DFT results

According to DFT-PBEsol, PbV (P2_13, #198) has a volume of 18.8 Å^3/atom. According to r²SCAN+rVV10, TiGeSe (P4/nmm) has a computed band-gap energy of 0.00 eV. At the DFT (r2SCAN) level, Al3Cu2 (I4/mmm, #139) shows a volume of 13.8 Å^3/atom. According to hybrid DFT (HSE06), AgIn5S7Se (R3m, #160) (on the lattice of Sc5AgSeS7) has a computed band-gap energy of 1.15 eV.